Simulation summary

crystal; case; method; remark; result
elementary step HCOOH(ad) → HCOO(ad) + H(ad) on acac-modified Rh(111) (ligand density 1.9 nm⁻²); 1.57 nm² cell, acac: acetylacetonate; r²SCAN+rVV10//rev-vdW-DF2; "not checked against measurements; the slab's lower magnetic state isn't used"; ΔE_rxn (species adsorbed separately) -0.70 eV
bare α-quartz SiO2(0001), closed by siloxane bridges; reaction NH3 → NH2* + H* (dissociative adsorption), 1.44 nm² cell; HSE06-D3(BJ)//r²SCAN+rVV10 with a ωB97M-V cluster correction; "not checked against measurements; another bond may react more easily; may be largely strain"; reaction energy ΔEr with respect to the isolated reactants 1.70 eV
(100) surface of Si₀.₅Ge₀.₅ in the 2×1 reconstruction with one F at each end of every dimer; etch step (*GeF)(*Si)2SiF + F2(g) → (*GeF)(*Si)SiF2 + *SiF (F2 breaking the Si-Si back bond), 1.22 nm² surface cell, reaction at Si breaking its 2.35 Å bond, initial-state bond distances 1.59 Å (F), 2.35 Å (Si), 2.35 Å (Si) and 2.47 Å (Ge); RPBE//r²SCAN+rVV10; "not checked against measurements; one random arrangement of the alloy"; ΔE_rxn from isolated reactants to product -6.30 eV
reaction Si2H6* → 2 SiH3* on Ru/Si-terminated CsCl-type RuSi(110) precovered with 14.4 Si per nm²; slab cell with a surface area of 0.97 nm²; rev-vdW-DF2; "not checked against measurements; the surface itself rearranges"; ΔE_rxn (species adsorbed separately) -0.62 eV